crystal	case	theory	remark	result
bcc W	manganese at a substitutional site	GGA-PBEsol	a doubtful electronic state; this method missed its lab check	defect relaxation volume -3.5 Å3; formation energy sensitivity to equibiaxial tensile strain in the (110) plane, ∂E_form/∂ε 82 meV/%; formation energy change per unit tensile strain under [100] uniaxial stress 32 meV/%
ferroelectric orthorhombic HfO2	titanium atom occupying a hafnium lattice site, total spin moment of 0 μB in the 0 charge state and 1 μB in the -1 charge state	HISS	such values missed their lab check	vertical transition energy for radiative electron capture, initial charge state 0 1.82 eV; vertical photoionization energy for electron emission from charge state -1 4.23 eV; vertical transition energy for radiative hole capture, initial charge state -1 2.74 eV; vertical optical ionization energy, hole to the valence band, initial charge state 0 5.15 eV
[Ni(N2H4)(H2O)5]2+ cation in aqueous media	octahedral, triplet, ligand bound by 1 amine N; ligand, in any protonation state: hydrazine	ωB97M-V/SMD//B3LYP-D4 with no outer waters	-	Wiberg bond index between Ni and the amine N of the ligand 0.23; minimum Ni–water Wiberg bond order 0.16; greatest Ni–O_w Wiberg index among the water ligands 0.17
splitting of Al(CH3)3Cl* into Al(CH3)2Cl* and CH3* on the Al3Ti(110) surface with aluminum as the outermost layer	-	harmonic transition-state theory on r²SCAN+rVV10//rev-vdW-DF2	the same calculation in rev-vdW-DF2 missed its lab check on barriers	log10 k_fwd (s⁻¹) at 200 °C 8.2; log10 k_fwd (s⁻¹) at 300 °C 8.8; log10 k_fwd (s⁻¹) at 400 °C 9.3